Be–Bi pair (neutral atoms, isolated), lowest electronic state identified; scalar-relativistic r2SCAN; energy of the next electron configuration found above the lowest (1.2 Å apart) 0.61 eV; energy of the next electron configuration found above the lowest (1.3 Å apart) 0.34 eV; energy of the next electron configuration found above the lowest (1.5 Å apart) 0.36 eV; energy of the next electron configuration found above the lowest (1.6 Å apart) 0.73 eV; energy of the next electron configuration found above the lowest (1.8 Å apart) 0.87 eV; energy of the next electron configuration found above the lowest (2 Å apart) 0.32 eV